Calculated properties

Ga3BN2P2 in P-4m2 | PET-OMAD-S (machine-learned potential) | bulk modulus B 140 GPa
ScZrN in P-6m2, No. 187 | PBEsol | bulk modulus B 127 GPa
TiPtSe3Te in P3m1 | rVV10 | bulk modulus B 44 GPa
WHfVO6 in P312, No. 149 | r2SCAN (remark: not the ground state) | bulk modulus B 231 GPa
ZrReSeTe3 in P3m1, No. 156 | rVV10 | bulk modulus B 38 GPa
CaZnSbH in R-3m, No. 166 | PBEsol | bulk modulus B 49 GPa
Hf2Pd3Ag in P4mm | HSE06 | bulk modulus B 156 GPa
AgLiAl2Se4 in I-4, No. 82 | SOGGA | bulk modulus B 50 GPa
ScSbSe in I4/mmm, No. 139 | HSE06 | bulk modulus B 78 GPa
Ga6P3As2Sb in P-4m2, No. 115 | PET-MAD-S 1.6 (machine-learned potential) | bulk modulus B 67 GPa
Ti4PtZn in Cmmm, No. 65 | PET-OMAD-S (machine-learned potential) | bulk modulus B 135 GPa
MgYScAl in F-43m, No. 216 | HSE06 | bulk modulus B 62 GPa